orthorhombic SrAl2SiO3N2(110) in No. 19 | r2SCAN | surface energy: 1.51 J/m2
orthorhombic HfTa2Si6(011) in No. 21 | r2SCAN | surface energy: 2.22 J/m2
CoNi7Si8 in P-1, (110) surface, no spin | r2SCAN | surface energy: 2.04 J/m2
Y3AgN in Pm-3m, (210) surface | r2SCAN | surface energy: 1.26 J/m2
orthorhombic CdFeO3(011) in No. 62 | r2SCAN | surface energy: 1.00 J/m2
Pd2Tl in Pnma, (101) surface | r2SCAN | surface energy: 0.99 J/m2
orthorhombic CaMoO3(110) in No. 62 | r²SCAN+U+rVV10 | surface energy: 1.50 J/m2
cubic Co3Be5(100) in No. 229, spin-restricted | r2SCAN | surface energy: 2.92 J/m2
Sc4AlN3 in P63/mmc, (10-11) surface | r²SCAN+rVV10 | surface energy: 1.85 J/m2
Hf3MnFe8 in P3m1, (10-10) surface | r2SCAN | surface energy: 2.40 J/m2
orthorhombic Sc4NiGe8(001) in No. 25, spin-restricted | r2SCAN | surface energy: 1.18 J/m2
cubic CoIr3(211) in No. 221 | r2SCAN | surface energy: 2.79 J/m2
monoclinic AgGeSiP3(001) in No. 9 | r2SCAN | surface energy: 0.70 J/m2
rhombohedral Ba2ZnTeO6(01-12) in No. 166 | r2SCAN | surface energy: 0.84 J/m2
NaTlBi4 in Cmcm, (010) surface | r²SCAN+rVV10 (remark: perhaps lowered by a distortion) | surface energy: 0.39 J/m2
hexagonal Ti3Se4(10-10) in No. 176 | PBEsol | surface energy: 0.81 J/m2
cubic NaNdPt4(111) in No. 216 | r²SCAN+rVV10 | surface energy: 1.65 J/m2
rhombohedral Pd5BiAs(11-20) in No. 148 | r2SCAN | surface energy: 1.02 J/m2
rhombohedral Zr4O(11-20) in No. 148 | PBEsol | surface energy: 1.96 J/m2
Fe2NiB in I-4, (100) surface | r2SCAN | surface energy: 2.71 J/m2
orthorhombic BaCoO2(010) in No. 63 | r2SCAN | surface energy: 0.64 J/m2
cubic LaAg2Cd(111) in No. 225 | r2SCAN | surface energy: 0.88 J/m2
GeVO(PO4) in P-1, (100) surface | r2SCAN | surface energy: 0.44 J/m2
orthorhombic Cu2CdGeTe2Se2(101) in No. 42 | r2SCAN | surface energy: 0.39 J/m2